Computed values

crystal; space group; case; theory; remark; result
B-Nb2O5; C2/c; As on Nb's site; DFT (r2SCAN); -; "distance from the As atom to its nearest neighbour, O (charge +4) 1.71 Å; displacement of the As atom from the lattice site (charge +4) 0.39 Å; distance from the As atom to its nearest neighbour, O (charge 0) 1.77 Å; displacement of the As atom from the lattice site (charge 0) 0.18 Å; distance from the As atom to its nearest neighbour, O (charge -2) 1.76 Å; displacement of the As atom from the lattice site (charge -2) 0.21 Å"
tungsten trioxide (WO₃); P2₁/c, No. 14; interstitial arsenic (Asᵢ); hybrid DFT (HSE06); -; distance from the As atom to its nearest neighbour, O (charge +3) 1.84 Å
ferroelectric LiNbO3; R3c; interstitial As; hybrid DFT (HSE06); -; distance from the As atom to its nearest neighbour, O (charge -1) 1.92 Å
magnesium oxide (MgO); Fm-3m, No. 225; interstitial arsenic (Asᵢ); DD-RSH-CAM; "the guest may have taken a host atom's site; this charge state isn't settled"; "distance from the As atom to its nearest neighbour, O (charge +5) 1.76 Å; distance from the As atom to its nearest neighbour, Mg (charge -3) 2.32 Å"
corundum-type gallium oxide; -; substitutional arsenic impurity at the oxygen site (As_O); hybrid DFT (HSE06); -; "distance from the As atom to its nearest neighbour, O (charge +3) 1.79 Å; displacement of the As atom from the lattice site (charge +3) 1.29 Å; distance from the As atom to its nearest neighbour, O (charge +1) 1.89 Å; displacement of the As atom from the lattice site (charge +1) 0.77 Å; distance from the As atom to its nearest neighbour, Ga (charge -1) 2.20 Å; displacement of the As atom from the lattice site (charge -1) 0.09 Å"
tetragonal perovskite lead titanate; -; substitutional arsenic impurity at the lead site (As_Pb); DD-RSH-CAM; -; "distance from the As atom to its nearest neighbour, O (charge +1) 1.92 Å; displacement of the As atom from the lattice site (charge +1) 0.66 Å; distance from the As atom to its nearest neighbour, O (charge 0) 1.90 Å; displacement of the As atom from the lattice site (charge 0) 0.67 Å; distance from the As atom to its nearest neighbour, O (charge -1) 1.79 Å; displacement of the As atom from the lattice site (charge -1) 0.75 Å"
low quartz (silica); -; substitutional arsenic impurity at the oxygen site (As_O); DFT (r2SCAN); -; "distance from the As atom to its nearest neighbour, O (charge +1) 2.13 Å; displacement of the As atom from the lattice site (charge +1) 1.10 Å; distance from the As atom to its nearest neighbour, Si (charge 0) 2.23 Å; displacement of the As atom from the lattice site (charge 0) 0.81 Å; distance from the As atom to its nearest neighbour, Si (charge -1) 2.18 Å; displacement of the As atom from the lattice site (charge -1) 0.84 Å"
PZT 50/50 (Pb₂ZrTiO₆); R3m, No. 160; substitutional arsenic impurity at the titanium site (As_Ti); DFT (r2SCAN); -; "distance from the As atom to its nearest neighbour, O (charge +1) 1.83 Å; displacement of the As atom from the lattice site (charge +1) 0.10 Å; distance from the As atom to its nearest neighbour, O (charge -1) 1.84 Å; displacement of the As atom from the lattice site (charge -1) 0.29 Å"
ZnInGaO4; R3m; interstitial As; DFT (r2SCAN); the guest may have taken a host atom's site; distance from the As atom to its nearest neighbour, O (charge +5) 1.70 Å
wurtzite beryllium oxide; -; substitutional arsenic impurity at the oxygen site (As_O); hybrid DFT (HSE06); -; "distance from the As atom to its nearest neighbour, O (charge +5) 1.76 Å; displacement of the As atom from the lattice site (charge +5) 1.23 Å; distance from the As atom to its nearest neighbour, O (charge +3) 1.87 Å; displacement of the As atom from the lattice site (charge +3) 0.42 Å; distance from the As atom to its nearest neighbour, Be (charge +2) 2.18 Å; displacement of the As atom from the lattice site (charge +2) 0.18 Å"
rhombohedral perovskite lanthanum aluminate; -; substitutional arsenic impurity at the aluminum site (As_Al); DD-RSH-CAM; -; "distance from the As atom to its nearest neighbour, O (charge +2) 1.81 Å; displacement of the As atom from the lattice site (charge +2) 0.00 Å; distance from the As atom to its nearest neighbour, O (charge 0) 2.04 Å; displacement of the As atom from the lattice site (charge 0) 0.00 Å"
cubic ceria; -; substitutional arsenic impurity at the oxygen site (As_O); DD-RSH-CAM; this charge state isn't settled; "distance from the As atom to its nearest neighbour, O (charge +7) 1.83 Å; displacement of the As atom from the lattice site (charge +7) 0.00 Å; distance from the As atom to its nearest neighbour, O (charge +5) 1.74 Å; displacement of the As atom from the lattice site (charge +5) 0.34 Å; distance from the As atom to its nearest neighbour, O (charge +3) 1.80 Å; displacement of the As atom from the lattice site (charge +3) 0.38 Å"
rutile germanium dioxide; -; interstitial arsenic (Asᵢ); DD-RSH-CAM; the guest may have taken a host atom's site; distance from the As atom to its nearest neighbour, O (charge +5) 1.76 Å
LiNbO3-type lithium tantalate; -; interstitial arsenic (Asᵢ); DFT (r2SCAN); the guest may have taken a host atom's site; "distance from the As atom to its nearest neighbour, O (charge +3) 1.94 Å; distance from the As atom to its nearest neighbour, O (charge +1) 2.02 Å"
α-NbO2; I41/a; interstitial As; hybrid DFT (HSE06); this charge state isn't settled; "distance from the As atom to its nearest neighbour, O (charge +1) 1.88 Å; distance from the As atom to its nearest neighbour, O (charge -1) 1.97 Å; distance from the As atom to its nearest neighbour, Nb (charge -3) 2.45 Å"
HfZrO4; Cmmm; interstitial As; DFT (r2SCAN); -; "distance from the As atom to its nearest neighbour, O (charge +5) 1.79 Å; distance from the As atom to its nearest neighbour, O (charge -1) 2.05 Å; distance from the As atom to its nearest neighbour, Hf (charge -3) 2.56 Å; distance from the As atom to its nearest neighbour, Hf (charge -4) 2.55 Å; distance from the As atom to its nearest neighbour, Hf (charge -5) 2.52 Å"
B-tantalum pentoxide; -; substitutional arsenic impurity at the tantalum site (As_Ta); DD-RSH-CAM; -; "distance from the As atom to its nearest neighbour, O (charge -2) 1.75 Å; displacement of the As atom from the lattice site (charge -2) 0.30 Å"
rutile tin dioxide; -; substitutional arsenic impurity at the oxygen site (As_O); DD-RSH-CAM; -; "distance from the As atom to its nearest neighbour, O (charge +5) 1.75 Å; displacement of the As atom from the lattice site (charge +5) 1.59 Å; distance from the As atom to its nearest neighbour, O (charge +3) 1.80 Å; displacement of the As atom from the lattice site (charge +3) 1.33 Å; distance from the As atom to its nearest neighbour, O (charge +1) 1.85 Å; displacement of the As atom from the lattice site (charge +1) 0.88 Å"
rutile (titanium dioxide); -; substitutional arsenic impurity at the titanium site (As_Ti); DFT (r2SCAN); this charge state isn't settled; "distance from the As atom to its nearest neighbour, O (charge +1) 1.83 Å; displacement of the As atom from the lattice site (charge +1) 0.00 Å"
alpha-tin monoxide; -; substitutional arsenic impurity at the tin site (As_Sn); hybrid DFT (HSE06); -; "distance from the As atom to its nearest neighbour, O (charge +1) 1.91 Å; displacement of the As atom from the lattice site (charge +1) 0.35 Å"
HfSiO4; I41/amd; As on Si's site; hybrid DFT (HSE06); this charge state isn't settled; "distance from the As atom to its nearest neighbour, O (charge +1) 1.66 Å; displacement of the As atom from the lattice site (charge +1) 0.00 Å; distance from the As atom to its nearest neighbour, O (charge -1) 1.81 Å; displacement of the As atom from the lattice site (charge -1) 0.42 Å; distance from the As atom to its nearest neighbour, O (charge -3) 1.87 Å; displacement of the As atom from the lattice site (charge -3) 0.89 Å"
monoclinic HfO2; P21/c; interstitial As; hybrid DFT (HSE06); -; "distance from the As atom to its nearest neighbour, O (charge +5) 1.74 Å; distance from the As atom to its nearest neighbour, O (charge +3) 1.72 Å; distance from the As atom to its nearest neighbour, O (charge +1) 2.06 Å; distance from the As atom to its nearest neighbour, O (charge -1) 1.91 Å; distance from the As atom to its nearest neighbour, Hf (charge -3) 2.50 Å"
sapphire (alumina); -; substitutional arsenic impurity at the aluminum site (As_Al); DD-RSH-CAM; -; "distance from the As atom to its nearest neighbour, O (charge +2) 1.78 Å; displacement of the As atom from the lattice site (charge +2) 0.07 Å; distance from the As atom to its nearest neighbour, O (charge 0) 2.01 Å; displacement of the As atom from the lattice site (charge 0) 0.10 Å; distance from the As atom to its nearest neighbour, O (charge -1) 1.96 Å; displacement of the As atom from the lattice site (charge -1) 0.63 Å"
ZrSiO4; I41/amd; As on O's site; DFT (r2SCAN); -; "distance from the As atom to its nearest neighbour, O (charge +5) 1.81 Å; displacement of the As atom from the lattice site (charge +5) 1.40 Å; distance from the As atom to its nearest neighbour, O (charge +3) 1.85 Å; displacement of the As atom from the lattice site (charge +3) 1.16 Å; distance from the As atom to its nearest neighbour, O (charge +1) 1.94 Å; displacement of the As atom from the lattice site (charge +1) 0.82 Å"
tetragonal zirconia; -; substitutional arsenic impurity at the oxygen site (As_O); DFT (r2SCAN); -; "distance from the As atom to its nearest neighbour, O (charge +7) 1.79 Å; displacement of the As atom from the lattice site (charge +7) 1.67 Å; distance from the As atom to its nearest neighbour, O (charge +5) 1.78 Å; displacement of the As atom from the lattice site (charge +5) 1.63 Å; distance from the As atom to its nearest neighbour, O (charge +1) 1.93 Å; displacement of the As atom from the lattice site (charge +1) 0.46 Å"
bixbyite dysprosium oxide; -; substitutional arsenic impurity at the oxygen site (As_O); DFT (r2SCAN); -; "distance from the As atom to its nearest neighbour, O (charge +5) 1.78 Å; displacement of the As atom from the lattice site (charge +5) 2.23 Å; distance from the As atom to its nearest neighbour, O (charge +3) 1.86 Å; displacement of the As atom from the lattice site (charge +3) 2.18 Å; distance from the As atom to its nearest neighbour, O (charge +1) 1.92 Å; displacement of the As atom from the lattice site (charge +1) 1.36 Å"